{"formula": "Sc6N5", "sg": "No. 12", "case": "neutral N vacancy (site 2 of 3), 33-atom host supercell", "xc": "r2SCAN", "average nearest-neighbor outward relaxation at the defect site [Å]": 0.076, "maximum host-atom displacement Δr_max [Å]": 0.080}
{"formula": "AgCuIn2TeS3", "sg": "No. 8", "xc": "r2SCANh", "calculated VBM–CBM gap [eV]": 0.78}
{"formula": "Ni3Ag5Au4In4", "sg": "No. 215", "xc": "v2-sregTM", "near-Fermi-level density of states (DOS, window half-width ≈ 0.4 eV) [states/eV per atom]": 0.407}
{"formula": "PdSnF6", "sg": "P-31c", "case": "Cr substituting for Pd, 1 in 6", "xc": "PBEsol", "remark": "doubtful: the cells may be in different spin or electronic states, so their differences needn't come from the stated change", "net spin magnetic moment per cell [Bohr magnetons]": 6}
{"formula": "Ir2Rh (001)", "sg": "No. 71", "case": "film 4.0 angstroms in thickness", "xc": "PBEsol", "near-Fermi-level density of states (DOS, window half-width ≈ 0.2 eV) [states/eV per atom]": 1.893}
{"formula": "Nb2Ni2GeSi", "sg": "P4mm", "case": "neutral He interstitial, 24-atom cell", "xc": "r2SCAN", "near-Fermi-level density of states (DOS, window half-width ≈ 0.4 eV) [states/eV per atom]": 0.611}
{"formula": "MnFe2Ni3 (100)", "sg": "No. 129", "case": "film 3.5 angstroms in thickness", "xc": "HSE06", "remark": "doubtful: it includes the strain energy of another functional's geometry", "surface energy [J m-2]": 1.57}
{"formula": "Sc2In2S", "sg": "R-3m", "xc": "PBEsol", "remark": "without LO-TO splitting", "highest-frequency Γ mode without LO–TO splitting [cm^-1]": 372}
{"formula": "Y2Co2Ga", "sg": "No. 15", "xc": "r2SCAN", "lattice constant a [Å]": 9.278, "unit-cell parameter b [Å]": 5.375, "unit-cell parameter c [Å]": 7.596, "ρ [g/cm3]": 6.614, "average nearest-neighbor distance [Å]": 2.560, "β (conventional cell) [degrees]": 104.4}
{"formula": "EuIn4", "sg": "No. 12", "xc": "r2SCAN", "net magnetization [μB/atom]": 1.42}
{"formula": "BiSbSeTe2", "case": "P-for-Sb substitution in a sheet, site fraction 1/7", "xc": "HSE06", "remark": "doubtful", "electron affinity (EA) [eV]": 4.39}
{"formula": "ordered MoTeSe0.5S0.5", "case": "2D form", "xc": "sX-LDA", "remark": "doubtful", "electron affinity (EA) [eV]": 4.07}